Simulation summary

Task: estimate the ωB97M-V/C-PCM//B3LYP-D4 result for H2O2-mediated cleavage of the Ge–N bond in aqueous solution (O–O bond preserved, oxidised germanium nitride surface modelled as a GeF3-NHGe(OH)3 cluster) (3 further explicit waters, etchant at 1 mol/L, associative path) (remark: this method missed its lab check; in ωB97M-V/SMD it lies below a neighboring minimum, so is no barrier from that side).
Answer: G_rel of the 2nd TS (H transfer, 25 °C, reference: reactants at infinite separation) 9.7 kJ/mol and G_rel (TS5, H transfer, 25 °C, zero at separated reactants) -46.1 kJ/mol

Task: estimate the r²SCAN-D4/SMD//B3LYP-D4 result for the aqueous cleavage of the Si-O bond of Si(OH)3-OC2H5 (a cluster model of deposited SiO2) by water (3 further explicit waters, in pure water, associative path) (remark: this method missed its lab check; in ωB97M-V/SMD it lies below a neighboring minimum, so is no barrier from that side).
Answer: relative Gibbs energy of TS2 (2 H transfers, 25 °C, separated reactants = 0) 72.4 kJ/mol, Gibbs free energy change at 25 °C from the separated reactants to the third transition state (2 H transfers) 73.1 kJ/mol and Gibbs free energy change at 25 °C on going from the separated reactants to transition state 4 (breaking of the Si-O bond) 51.5 kJ/mol

Q: What does r²SCAN-D4/SMD//B3LYP-D4 give for the aqueous cleavage of the Si-Ge bond of Si(OH)-Ge at a corner of a ten-atom cage cut from silicon and capped with H, as on a (111) face, with Si elsewhere (a cluster model of SiGe) by F⁻ (3 further explicit waters, etchant at 1 mol/L, associative path) (remark: this method missed its lab check; no saddle was found, so a constrained structure stands in for it)?
A: The ΔG of TS2 vs. separated reactants (Si–Ge cleavage, 25 °C) is 36.5 kJ/mol.

Task: estimate the ωB97M-V/C-PCM//B3LYP-D4 result for the wet-etch step in which aqueous F⁻ breaks the Ti-N bond of TiF3-NHTi(OH)3 (a surface cluster model of surface-oxidized titanium nitride) (3 further explicit waters, etchant at 1 mol/L, a path on which the metal first binds the new group) (remark: this method missed its lab check; no saddle was found, so a constrained structure stands in for it; includes the metal's uptake of water; the metal may hold too few waters; forms with a further bridge, which can be much lower, were left out).
Answer: ΔG of TS2 vs. separated reactants (Ti–N cleavage, 25 °C) -87.4 kJ/mol

Q: What does ωB97M-V/C-PCM//B3LYP-D4 give for silicon–bromine bond cleavage by HF in aqueous media on a halogen-etched silicon surface modeled as a Si(SiH3)3–Br cluster (3 further explicit waters, etchant at 1 mol/L, associative path) (remark: this method missed its lab check; no saddle was found, so a constrained structure stands in for it)?
A: The ΔG of TS2 vs. separated reactants (Si–Br cleavage, 25 °C) is 7.2 kJ/mol.

Q: What does r²SCAN-D4/SMD//B3LYP-D4 give for the attack of the F⁻ ion on SiH(SiH3)2–Cl (a cluster mimicking halogen-etched silicon) with Si–Cl bond cleavage under aqueous conditions (3 further explicit waters, etchant at 1 mol/L, associative path) (remark: this method missed its lab check; no saddle was found, so a constrained structure stands in for it)?
A: The ΔG of TS2 vs. separated reactants (Si–Cl cleavage, 25 °C) is -24.7 kJ/mol.

Task: estimate the PBE0-D3(BJ)/SMD//B3LYP-D4 result for HF-mediated Si–O bond cleavage of Si(OH)3-OH in water (6 further explicit waters, etchant at 1 mol/L, associative path) (remark: this method missed its lab check; in ωB97M-V/SMD it lies below a neighboring minimum, so is no barrier from that side).
Answer: G_rel of the 2nd TS (H transfer, 25 °C, reference: reactants at infinite separation) 32.7 kJ/mol

Task: estimate the PBE0-D3(BJ)/SMD//B3LYP-D4 result for aqueous cleavage of the Ge-O bond in Ge(GeH3)3-OGeH3 (cluster model of germanium's native oxide) by H3PO4 (3 further explicit waters, etchant at 1 mol/L, associative path) (remark: this method missed its lab check; no saddle was found, so a constrained structure stands in for it).
Answer: ΔG of TS2 vs. separated reactants (Ge–O cleavage, 25 °C) 27.5 kJ/mol

Q: What does r²SCAN-D4/SMD//B3LYP-D4 give for the Ge(OH)2F-SiH3 + HO2⁻ reaction in aqueous solution (Ge–Si bond oxidation, SiGe cluster model) (3 further explicit waters, etchant at 1 mol/L, multistep oxidation) (remark: this method missed its lab check)?
A: The Gibbs energy of the second transition state relative to the separated reactants (Si-O forms and Ge-O breaks, 25 °C) is 7.0 kJ/mol, the relative Gibbs free energy of intermediate 2 vs. separated reactants, target bond still intact, at 25 °C is -17.0 kJ/mol and the Gibbs energy of the third transition state relative to the separated reactants (Ge-O forms, Ge-Si breaks, O-O breaks and H transfer, 25 °C) is -27.5 kJ/mol.

Q: What does ωB97M-V/C-PCM//B3LYP-D4 give for the aqueous cleavage of the Si-N bond of Si(OH)3-N(CH3)SiH3 (a cluster model of SiCN) by water (helped by H3PO4) (3 further explicit waters, etchant at 1 mol/L, associative path) (remark: this method missed its lab check; in ωB97M-V/SMD it lies below a neighboring minimum, so is no barrier from that side)?
A: The G_rel of the 2nd TS (H transfer, 25 °C, reference: reactants at infinite separation) is 11.6 kJ/mol and the G_rel of the 3rd TS (Si-N bond-breaking step, T = 25 °C, zero at isolated reactants) is 14.6 kJ/mol.

Task: estimate the ωB97M-V/SMD//B3LYP-D4 result for aqueous-phase scission of the silicon–nitrogen bond in Si(CH2SiH3)(OH)2-NHSiH3 (a molecular model for SiCN) by the H2PO4⁻ ion (3 further explicit waters, etchant at 1 mol/L, associative path) (remark: this method missed its lab check; in ωB97M-V/SMD it lies below a neighboring minimum, so is no barrier from that side).
Answer: ΔG of TS2 vs. separated reactants (Si–N cleavage, 25 °C) 7.3 kJ/mol

Task: estimate the DLPNO-CCSD(T)/CBS//B3LYP-D4 plus ωB97M-V/SMD solvation result for acid hydrolysis of the Si–C bond in the low-k organosilicate cluster model Si(OH)3-CH3 by aqueous H3O⁺ (1 further explicit water, etchant at 1 mol/L, dissociative path) (remark: this method missed its lab check; in ωB97M-V/SMD it lies below a neighboring minimum, so is no barrier from that side; with so few waters the separated reactants lie too high, so the etchant seems too reactive).
Answer: G_rel of the 2nd TS (H transfer, 25 °C, reference: reactants at infinite separation) 135.3 kJ/mol

Task: estimate the ωB97M-V/SMD//B3LYP-D4 result for the aqueous cleavage of the Si-O bond of Si(C(CH3)3)(OH)2-OSiH3 (a cluster model of a low-k film or a silane's monolayer) by water (helped by H3PO4) (3 further explicit waters, etchant at 1 mol/L, associative path) (remark: this method missed its lab check; in ωB97M-V/SMD it lies below a neighboring minimum, so is no barrier from that side; a structure keeps a stray imaginary mode).
Answer: ΔG_TS2 (Si-O breaking + H transfer, T = 25 °C, relative to the free reactants) 108.5 kJ/mol

Q: What does DLPNO-CCSD(T)/CBS//B3LYP-D4 plus ωB97M-V/SMD solvation give for F⁻ attack on SiH2(OH)-H in water with cleavage of the Si–H bond (3 further explicit waters, etchant at 1 mol/L, associative path) (remark: this method missed its lab check; no saddle was found, so a constrained structure stands in for it; in ωB97M-V/SMD it lies below a neighboring minimum, so is no barrier from that side)?
A: The ΔG of TS2 vs. separated reactants (Si–H cleavage, 25 °C) is 87.0 kJ/mol.

Task: estimate the ωB97M-V/SMD//B3LYP-D4 result for aqueous cleavage of the Ge-O bond in Ge(GeH3)(OH)2-OGeH3 (cluster model of germanium's native oxide) by H3PO4 (3 further explicit waters, etchant at 1 mol/L, associative path) (remark: this method missed its lab check; no saddle was found, so a constrained structure stands in for it).
Answer: ΔG of TS2 vs. separated reactants (Ge–O cleavage, 25 °C) 27.3 kJ/mol

Task: estimate the ωB97M-V/C-PCM//B3LYP-D4 result for neutral aqueous hydrolysis of Si(OH)2F–OSi(OH)3 (a cluster mimicking SiO2) at the Si–O bond (6 further explicit waters, in pure water, associative path) (remark: this method missed its lab check; in ωB97M-V/SMD it lies below a neighboring minimum, so is no barrier from that side).
Answer: G_rel of the 2nd TS (H transfer, 25 °C, reference: reactants at infinite separation) 33.3 kJ/mol and Gibbs free energy change at 25 °C on going from the separated reactants to transition state 4 (breaking of the Si-O bond) 35.4 kJ/mol

Q: What does ωB97M-V/SMD//B3LYP-D4 give for aqueous-phase scission of the yttrium–oxygen bond in YCl2(H2O)-OY(OH)2(H2O) (a molecular model for Y2O3) by the HF2⁻ ion (3 further explicit waters, etchant at 1 mol/L, a path on which the metal first binds the new group) (remark: this method missed its lab check; includes the metal's uptake of water; the metal may hold too few waters; forms with a further bridge, which can be much lower, were left out)?
A: The G_rel(TS2) at 25 °C (Y–F bond making, isolated reactants = 0) is -128.1 kJ/mol.

Q: What does ωB97M-V/SMD//B3LYP-D4 give for the aqueous cleavage of the Ge-O bond of Ge(OH)3-OGe(OH)3 (a cluster model of GeO2) by oxalic acid (3 further explicit waters, etchant at 1 mol/L, associative path) (remark: this method missed its lab check; in ωB97M-V/SMD it lies below a neighboring minimum, so is no barrier from that side)?
A: The G_rel of the 2nd TS (H transfer, 25 °C, reference: reactants at infinite separation) is 29.9 kJ/mol.

Q: What does ωB97M-V/SMD//B3LYP-D4 give for the aqueous cleavage of the Ge-Ge bond of GeH2-Ge on an edge of a ten-atom cage cut from germanium and capped with H, as on a (100) face (a cluster model of germanium) by water (3 further explicit waters, in pure water, direct path with no adduct) (remark: this method missed its lab check; in ωB97M-V/SMD it lies below a neighboring minimum, so is no barrier from that side)?
A: The G_rel of the 2nd TS (H transfer, 25 °C, reference: reactants at infinite separation) is 146.4 kJ/mol.

Task: estimate the r²SCAN-D4/SMD//B3LYP-D4 result for the attack of HF2⁻ on Si(CH2Cl)(CH3)2-OSiH3 (a cluster representing a silylated oxide or low-κ dielectric film) that breaks the Si–O bond in water (3 further explicit waters, etchant at 1 mol/L, associative path) (remark: this method missed its lab check; in ωB97M-V/SMD it lies below a neighboring minimum, so is no barrier from that side).
Answer: ΔG_TS2 (Si-O breaking + H transfer, T = 25 °C, relative to the free reactants) 70.6 kJ/mol

Task: estimate the LC-ωPBE-D3(BJ)/SMD//B3LYP-D4 result for the aqueous cleavage of the Si-O bond of Si(OH)2-O in the ring Si(OH)2O(SiH2O)3 (a cluster model of SiO2) by two HF (3 further explicit waters, etchant at 1 mol/L, its parts already together, associative path) (remark: this method missed its lab check; in ωB97M-V/SMD it lies below a neighboring minimum, so is no barrier from that side).
Answer: G_rel of the 2nd TS (H transfer, 25 °C, reference: reactants at infinite separation) 30.6 kJ/mol

Task: estimate the PBE0-D3(BJ)/SMD//B3LYP-D4 result for the aqueous cleavage of the Sn-O bond of Sn(OH)3-OSn(OH)3 (a cluster model of SnO2) by H2O2 (keeping its O-O bond) (3 further explicit waters, etchant at 1 mol/L, a path on which the metal first binds the new group) (remark: this method missed its lab check; in ωB97M-V/SMD it lies below a neighboring minimum, so is no barrier from that side; includes the metal's uptake of water; the metal may hold too few waters; forms with a further bridge, which can be much lower, were left out).
Answer: G_rel of the 2nd TS (H transfer, 25 °C, reference: reactants at infinite separation) -60.6 kJ/mol

Q: What does PBE0-D3(BJ)/SMD//B3LYP-D4 give for Si-Cl bond cleavage in Si(SiH3)3-Cl (cluster model of halogen-etched Si) by aqueous HF2⁻ (3 further explicit waters, etchant at 1 mol/L, associative path) (remark: this method missed its lab check; no saddle was found, so a constrained structure stands in for it)?
A: The ΔG of TS2 vs. separated reactants (Si–Cl cleavage, 25 °C) is -0.5 kJ/mol.

Task: estimate the r²SCAN-D4/SMD//B3LYP-D4 result for the reaction of HF with GeH(SiH3)2–OH (model compound for SiGe) that cleaves the Ge–O linkage in aqueous solution (3 further explicit waters, etchant at 1 mol/L, associative path) (remark: this method missed its lab check; no saddle was found, so a constrained structure stands in for it).
Answer: ΔG of TS2 vs. separated reactants (Ge–O cleavage, 25 °C) 22.7 kJ/mol

Task: estimate the ωB97M-V/SMD//B3LYP-D4 result for neutral aqueous hydrolysis of SiF3–NHSi(CH3)3 (a cluster mimicking SiCN) at the Si–N bond (3 further explicit waters, in pure water, associative path) (remark: this method missed its lab check; in ωB97M-V/SMD it lies below a neighboring minimum, so is no barrier from that side).
Answer: G_rel of the 2nd TS (H transfer, 25 °C, reference: reactants at infinite separation) 25.2 kJ/mol and free energy of the H-transfer transition state TS3 relative to the isolated reactants at 25 °C 20.5 kJ/mol

Task: estimate the ωB97M-V/C-PCM//B3LYP-D4 result for hydrolytic cleavage of the silicon–germanium bond of the SiGe model compound SiH3-GeH3 facilitated by aqueous H3PO4 (3 further explicit waters, etchant at 1 mol/L, direct path with no adduct) (remark: this method missed its lab check; in ωB97M-V/SMD it lies below a neighboring minimum, so is no barrier from that side).
Answer: relative Gibbs energy of TS2 (2 H transfers, 25 °C, separated reactants = 0) 111.9 kJ/mol

Q: What does ωB97M-V/C-PCM//B3LYP-D4 give for the aqueous cleavage of the Si-N bond of SiF3-N(CH3)SiH3 (a cluster model of SiCN) by HF (3 further explicit waters, etchant at 1 mol/L, associative path) (remark: this method missed its lab check; in ωB97M-V/SMD it lies below a neighboring minimum, so is no barrier from that side)?
A: The G_rel of the 2nd TS (H transfer, 25 °C, reference: reactants at infinite separation) is 20.1 kJ/mol.

Q: What does PBE0-D3(BJ)/SMD//B3LYP-D4 give for the reaction of H3PO4 with Sn(OH)F2–OSn(OH)3 (model compound for SnO2) that cleaves the Sn–O linkage in aqueous solution (3 further explicit waters, etchant at 1 mol/L, a path on which the metal first binds the new group) (remark: this method missed its lab check; no saddle was found, so a constrained structure stands in for it; includes the metal's uptake of water; the metal may hold too few waters; forms with a further bridge, which can be much lower, were left out)?
A: The ΔG of TS2 vs. separated reactants (Sn–O cleavage, 25 °C) is -92.1 kJ/mol.

Q: What does ωB97M-V/SMD//B3LYP-D4 give for neutral aqueous hydrolysis of Ga(OH)2(H2O)–PH2 (a cluster mimicking GaP) at the Ga–P bond (1 further explicit water, in pure water, hydrolysis) (remark: this method missed its lab check; in ωB97M-V/SMD it lies below a neighboring minimum, so is no barrier from that side; includes the metal's uptake of water; the metal may hold too few waters)?
A: The ΔG of TS2 vs. separated reactants (Ga–P cleavage, 25 °C) is 11.6 kJ/mol.

Task: estimate the ωB97M-V/SMD//B3LYP-D4 result for the Ge(OH)F2-SiH3 + HO2⁻ reaction in aqueous solution (Ge–Si bond oxidation, SiGe cluster model) (3 further explicit waters, etchant at 1 mol/L, multistep oxidation) (remark: this method missed its lab check; no saddle was found, so a constrained structure stands in for it).
Answer: Gibbs energy of the second transition state relative to the separated reactants (Si-O forms, Ge-Si breaks and Ge-O breaks, 25 °C) 7.2 kJ/mol

Q: What does PBE0-D3(BJ)/SMD//B3LYP-D4 give for the H3O⁺-promoted hydrolysis of the Si–N bond of the Si3N4 model cluster Si(NH2)2(OH)-NH2 in water (3 further explicit waters, etchant at 1 mol/L, associative path) (remark: this method missed its lab check; in ωB97M-V/SMD it lies below a neighboring minimum, so is no barrier from that side)?
A: The G_rel of the 2nd TS (H transfer, 25 °C, reference: reactants at infinite separation) is -15.7 kJ/mol and the Gibbs free energy change at 25 °C from the separated reactants to the third transition state (2 H transfers) is -14.7 kJ/mol.

Q: What does PBE0-D3(BJ)/SMD//B3LYP-D4 give for the cleavage of the B–O bond in the borosilicate glass model cluster B(OH)2–OSi(OH)3 by aqueous H3PO4 in the presence of H3O⁺ (3 further explicit waters, etchant at 1 mol/L, its parts already together, associative path) (remark: this method missed its lab check; in ωB97M-V/SMD it lies below a neighboring minimum, so is no barrier from that side)?
A: The G_rel of the 2nd TS (H transfer, 25 °C, reference: reactants at infinite separation) is 52.8 kJ/mol and the G_rel of the 3rd TS (B-O bond-breaking step, T = 25 °C, zero at isolated reactants) is 58.2 kJ/mol.